Calculated properties

formula & space group & theory & result \\
\hline
tetragonal LaIr4Sn6 intermetallic & I-42m & r²SCAN & modulus of rigidity (G) 60.6 GPa; E-modulus 158 GPa; Poisson's ratio σ 0.30; ρ_calc 11.2 g cm⁻³; K 133 GPa; universal anisotropy 0.50 \\
TiTeS & P3m1 & r2SCAN+rVV10 & width of the hyperbolic region 0.00 eV; interband ε_2 averaged over 800–2500 nm 23 \\
tetragonal scandium iridium aluminum silicide Sc2Ir4AlSi3 & P-4m2 & r²SCAN & plasma frequency 3.82 eV; RMS Fermi velocity 3.70 ×10⁵ m/s; interconnect figure of merit ρλ 14.0 ×10⁻¹⁶ Ω m²; ω_p,min 3.03 eV; largest principal plasma frequency 4.16 eV; resistivity–mean free path product along the best axis 12.5 ×10⁻¹⁶ Ω m² \\
tetragonal Mg4CuZn intermetallic & I422 & r²SCAN & unscreened plasma energy of the conduction electrons 6.76 eV; minimum Drude plasma frequency over polarization directions 6.48 eV; lowest plasmon energy 11.53 eV; plasmonic quality factor −ε_1/ε_2 at 633 nm 2.1; α_s (opaque sample) 15 %; daylight transmittance of a 10 nm film 24 % \\
In2Sn2Te5 & C2/m & r2SCAN+rVV10 & hole mass 2° off the c-axis 0.22 m0; effective mass of holes in the b direction 0.30 m0; m_h* (2° from a*) 0.94 m0 \\
ZnFeRhO4 & Imma & r2SCAN+U & CBM effective mass 3.30 m0 \\
monoclinic palladium platinum arsenide Pd8PtAs2 & C2/m & r²SCAN & plasma frequency 3.34 eV; RMS Fermi velocity 3.34 ×10⁵ m/s; interconnect figure of merit ρλ 15.9 ×10⁻¹⁶ Ω m²; ω_p,min 2.90 eV; largest principal plasma frequency 3.55 eV; resistivity–mean free path product along the best axis 14.4 ×10⁻¹⁶ Ω m² \\
Hf3Cu2Zn7 & R-3m & r²SCAN & plasma frequency 4.29 eV; RMS Fermi velocity 4.72 ×10⁵ m/s; interconnect figure of merit ρλ 13.9 ×10⁻¹⁶ Ω m²; ω_p,min 4.01 eV; largest principal plasma frequency 4.42 eV; resistivity–mean free path product along the best axis 13.1 ×10⁻¹⁶ Ω m² \\